First-principles data

[r2SCAN+rVV10] trigonal CoBi2O6 (cobalt bismuth oxide) (P-31m, no. 162): average volume per atom = 12.4 Å³/atom
[DFT (PBEsol)] orthorhombic Ta-V-Au compound TaVAu10 (Imm2, no. 44) (remark: not the ground state): magnetic moment = 0.14 μB/atom